{"formula": "PZT 50/50", "sg": "P4mm, No. 99", "case": "(001) in-plane biaxial strain of +0.5%", "xc": "PET-OMAD-S (machine-learned potential)", "total energy per atom referenced to zero strain [meV per atom]": 0.366, "mean in-plane stress (negative in compression) [GPa]": 0.885}
{"formula": "cubic SrTiO3", "sg": "Pm-3m", "xc": "PBE0", "theoretical minimum direct energy gap [eV]": 4.427, "experimental value": "smallest direct gap = 3.75 eV (cubic perovskite, Γ-Γ)"}
{"formula": "ScInN2", "sg": "R-3m", "case": "at 12 GPa", "xc": "DFT (PBEsol)", "lowest optical-branch frequency at the BZ center (negative for an imaginary mode) [1/cm]": 157.2, "average electronic part of the relative permittivity": 8.757}
{"formula": "Al2Ge4O11", "sg": "P-1", "xc": "MACE-MPA-0+D3(BJ) (machine-learned potential)", "bulk modulus K [GPa]": 47}
{"formula": "BiSnInAg₉", "sg": "P3m1, No. 156", "xc": "AM05", "ΔHf [eV/atom]": 0.01}
{"formula": "tsumoite (bismuth monotelluride)", "case": "(0001) in-plane biaxial strain of -1.5%", "xc": "PBE+D3(BJ)", "a [angstrom]": 4.351, "cell length c [angstrom]": 24.18, "mass per unit volume [g cm⁻³]": 8.456, "mean distance to the closest neighbouring atom [angstrom]": 3.085, "shortest Te–neighbor distance in the first coordination shell [angstrom]": 3.057, "distance from tellurium to the furthest atom in its first coordination sphere [angstrom]": 3.233, "experimental value": "unstrained BiTe (P-3m1): a = 6.47 Å (298 K); unstrained BiTe (tsumoite, P-3m1): density = 8.16 g/cm³ (measured specific gravity)"}
{"formula": "Cu6SnGa", "sg": "Pmm2", "xc": "DFT (PBE)", "average volume per atom [Å³/atom]": 13.9}
{"formula": "rock-salt lanthanum nitride", "xc": "PET-OMat-S (machine-learned potential)", "polycrystalline longitudinal elastic wave velocity vl [km/s]": 5.492, "transverse sound velocity vt of the polycrystalline aggregate [km/s]": 3.094, "θD from the mean sound velocity [K]": 386.2, "experimental value": "Debye temperature = 300 K (B1, calorimetric, computed per mole of metal atoms, not per mole of all atoms, low-temperature specific heat)"}
{"formula": "beta-NaS", "sg": "P63/mmc", "case": "+1% biaxial strain in the (0001) plane", "xc": "HSE06@PBE", "theoretical minimum direct energy gap [eV]": 2.404}
{"formula": "Sn₂In₂Ag", "sg": "Fmm2, No. 42", "xc": "DFT (PBEsol)", "average volume per atom [Å³/atom]": 24.0}
{"formula": "AgNaCl₂", "sg": "P3m1, No. 156", "xc": "DFT (PBE)", "average volume per atom [Å³/atom]": 22.6}
{"formula": "CaCdMg10", "sg": "P6/mmm", "xc": "DFT (PBE)", "mass per unit volume [g cm⁻³]": 2.092, "mean distance to the closest neighbouring atom [angstrom]": 3.089, "a [angstrom]": 5.960, "cell length c [angstrom]": 10.21, "mean distance between the Mg site and its first-shell neighbors [angstrom]": 3.045}
{"formula": "FePd₃", "sg": "C2/m, No. 12", "xc": "PET-OMat-S (machine-learned potential)", "average volume per atom [Å³/atom]": 14.0}
{"formula": "TaTiS₂Te₂", "case": "sheet", "xc": "DFT (PBE)", "DOS within ~0.2 eV of EF [states/eV per atom]": 0.607}
{"formula": "SrPbZrRuO6", "sg": "Pmmm", "case": "on the lattice of BaSrZrRuO6", "xc": "DFT (PBEsol)", "mean distance to the closest neighbouring atom [angstrom]": 2.164, "average Pb-site bond length (12 nearest neighbors) [angstrom]": 2.872}
{"formula": "MgZnO2", "sg": "P3m1", "xc": "MACE-MPA-0 (machine-learned potential)", "total energy minus that of the Cm configuration in which 56% of pairs are unlike [meV per atom]": 1.306}